[r2SCAN+rVV10] α-cristobalite SiO2(101) surface with 4.9 single silanol groups/nm², reaction O-B(OEt)2* + H2O → O-B(OH)(OEt)* + EtOH (co-reactant's ligand exchange; following O-H* + B(OEt)3 → O-B(OEt)2* + EtOH; the grafted B is bonded to one O of the surface), 1.63 nm² cell (remark: charges from the smooth valence density): QTAIM charge on the reacting B atom at the transition state = 2.41 e